Computed values

Fe$_{4}$CoSi, film, in (101) orientation,, about 11 Å thick (on the ordered crystal's own axes), with Ni for the outermost Fe / DFT-PBEsol / net magnetic moment μ: 1.4 Bohr magnetons per atom
NiBi (nickel bismuthide) [Cmcm, orthorhombic], (100) slab, 3.7 Å film / DFT (LDA) (remark: doubtful) / work function: 4.5 eV
ThPtIn (10-10) [P-62m, hexagonal], 6.5 Å film / r²SCAN+SOC (remark: doubtful: it includes the strain energy of another functional's geometry) / surface energy γ: 1.5 J/m^2
MgHgSe$_{2}$ [I-42d, tetragonal], silver dopant on a magnesium site (Ag$_{\mathrm{Mg}}$), 1 in 10 / PET-MAD-S 1.6 (machine-learned potential) / energy of substitution: 3.0 eV
In$_{5}$GaTeSe$_{5}$ [Cm, monoclinic], 2D sheet, 2 layers / HISS / calculated direct gap E$_{g}$,dir: 2.062 eV
FeCo$_{4}$Ni$_{7}$ (001) [P-1, triclinic], 18.0 Å film / hybrid DFT (HSE06) / average DOS within approximately ±0.2 eV of the Fermi level: 0.207 states/eV per atom / electron spin polarization in an energy window around E$_{F}$: 16.35 % / largest on-site spin moment: 3.377 μ_B
Ga$_{6}$Al$_{2}$N$_{7}$P [P3m1, trigonal], neutral gallium vacancy (V$_{\mathrm{Ga}}$) (site 4 of 6), 48-atom cell / r²SCAN+D3(BJ) / average DOS within approximately ±0.4 eV of the Fermi level: 0.137 states/eV per atom
KScSe2 [R-3m], (11-20) surface, 7.9 Å film / hybrid DFT (HSE06) / valence band maximum below the vacuum level: 5.1 eV
AgNO$_{3}$ (silver nitrate) [P2$_{1}$2$_{1}$2, orthorhombic], (001) slab, 10.2 Å film / DFT (r2SCAN) / surface energy γ: 0.3 J/m^2
AgNi$_{2}$IO$_{6}$ [R3, rhombohedral], neutral antisite nickel on the silver sublattice (Ni$_{\mathrm{Ag}}$), 40-atom cell / DFT (r2SCAN) (remark: doubtful) / net spin magnetic moment per cell: 11 μ_B / largest on-site spin moment: 1.543 μ_B
BaCuS$_{2}$ [P4/mmm, tetragonal] / DFT (r2SCAN) / stiffness matrix element C33: 87.60 GPa / stiffness matrix element C44: 28.97 GPa / Hill-averaged Poisson ratio: 0.284 / longitudinal sound velocity v$_{l}$ (polycrystalline): 4.597 km/s / transverse acoustic velocity v$_{T}$ in polycrystalline form: 2.526 km/s / Θ$_{D}$ (elastic): 289.7 K
V$_{7}$Pt (100) [I4/mmm, tetragonal], 6.3 Å film / DFT-PBEsol / work function: 4.8 eV
Au$_{2}$InSn$_{3}$ [P-6m2, hexagonal], zinc dopant on a gold site (Zn$_{\mathrm{Au}}$) (next to 1 Au, 1 In and 6 Sn), 1 in 12 / DFT-PBEsol (remark: doubtful) / energy of substitution: 0.3 eV
BaZnO$_{2}$ (barium zincate) [Pna2$_{1}$, orthorhombic], (100) slab, 12.6 Å film / hybrid DFT (HSE06) / valence band maximum below the vacuum level: 3.7 eV
EuBrI [Pnma, orthorhombic], sulfur dopant on a bromine site (S$_{\mathrm{Br}}$), 1 in 8 / DD-RSH-CAM / calculated largest gap near E$_{F}$: 3.392 eV / calculated energy gap between occupied and unoccupied states: 0.644 eV / net spin magnetic moment per cell: 57 μ_B / largest on-site spin moment: 7.006 μ_B
BaSr$_{2}$FeO$_{5}$ (010) [Immm, orthorhombic], 8.8 Å film / DFT (r2SCAN) / work function: 3.4 eV
MgZn3O4 [I4/mmm], (100) surface, 8.5 Å film / DFT-PBEsol / electron affinity χ: 3.8 eV
monoclinic As1 Br2 I1 Zn3 [#6], neutral Br on the As site, 28-atom simulation cell / hybrid DFT (HSE06) / calculated largest gap near E$_{F}$: 1.572 eV / calculated energy gap between occupied and unoccupied states: 1.572 eV
LaSnSe [I4/mmm, tetragonal] / DFT (r2SCAN) / average DOS within approximately ±0.4 eV of the Fermi level: 0.449 states/eV per atom
Na$_{2}$TaBiO$_{6}$ [R3, rhombohedral], mercury dopant on a sodium site (Hg$_{\mathrm{Na}}$) (site 2 of 2), 1 in 8 / BLYP (remark: doubtful) / calculated largest gap near E$_{F}$: 1.180 eV
Ta$_{2}$Nb$_{4}$As$_{3}$P$_{3}$ [C2, monoclinic], neutral antisite arsenic on the niobium sublattice (As$_{\mathrm{Nb}}$) (site 3 of 3), 36-atom cell, from the pure elements / r²SCAN+rVV10 (remark: doubtful: it includes the strain energy of another functional's geometry) / defect formation enthalpy ΔH$_{f}$: 4.8 eV
Fe$_{7}$Co$_{2}$ [P-3m1, trigonal] / r²SCAN+rVV10 / average DOS within approximately ±0.2 eV of the Fermi level: 0.368 states/eV per atom / electron spin polarization in an energy window around E$_{F}$: -32.47 % / largest on-site spin moment: 2.871 μ_B
Cs$_{4}$Pb$_{3}$GeSb$_{4}$ [Cm, monoclinic] / PET-MAD-S 1.6+D3(BJ) (machine-learned potential) / heat of formation: -0.4 eV/atom
SrIn$_{2}$O$_{4}$ (strontium indate) [Fd-3m, cubic] / DFT-PBEsol / modulus of rigidity (Hill average): 30.36 GPa / Young's modulus E in the Hill approximation: 84.24 GPa / stiffness matrix element C11: 142.9 GPa / stiffness matrix element C12: 115.3 GPa / stiffness matrix element C44: 51.10 GPa / Hill-averaged Poisson ratio: 0.387